Calculated properties

## RhPtGe (110) surface (space group F-43m), film thickness 10.1 Å
hybrid DFT (HSE06) results
average DOS within approximately ±0.2 eV of the Fermi level: 0.334 states/eV per atom

## HfTiSnSe3S3 (space group Cm)
r2SCANh results
theoretical band gap Eg: 1.03 eV

## Rb2HOBr (010) surface (space group P21/m), film thickness 11.0 Å
DFT (r2SCAN) results
surface energy γ: 0.25 J/m2

## GaAlN2, (010) film, about 8 Å thick
DFT (LDA) results
ionization potential: 5.05 eV

## Si13C (space group Imm2)
DFT-PBEsol results
Voigt–Reuss–Hill shear modulus: 64.92 GPa
Young's modulus (Voigt–Reuss–Hill average): 159.9 GPa
Poisson's ratio from the Hill-averaged bulk and shear moduli: 0.232
empirically predicted hardness HV: 9.802 GPa

## LuFeNO (110) surface (space group P4/mmm), film thickness 4.6 Å
hybrid DFT (HSE06) results
highest spin magnetic moment among all atomic sites: 3.591 μ_B

## Sr2IrGa2 (space group C2/m)
DFT (LDA) results
remark: doubtful: it includes the strain energy of another functional's geometry
ΔEf: -0.52 eV/atom

## Au3Ag3Al2 (space group P-62m), (10-10) surface, 18.8 Å film
MS-PBEl results
work function φ: 4.55 eV

## calcium orthovanadate (space group C2/m), Pd-for-Ca substitution (Pd(Ca)) (site 1 of 2), site fraction 1/12
DFT (r2SCAN) results
remark: doubtful: the cell's symmetry or starting geometry may have kept it from a lower structure
substitution energy: 7.59 eV

## ScTi3In3 (space group P63/m), (0001) surface, 11.7 Å film
DFT (r2SCAN) results
average DOS within approximately ±0.2 eV of the Fermi level: 1.017 states/eV per atom

## LaCdGa2Al4 (space group P4/mmm)
DFT-PBEsol results
bulk modulus B0: 72 GPa

## CaMg2Cu2 (space group I4/mmm), neutral Ca-on-Cu antisite, 25-atom cell, from the pure elements
DFT-PBEsol results
energy of formation: 1.49 eV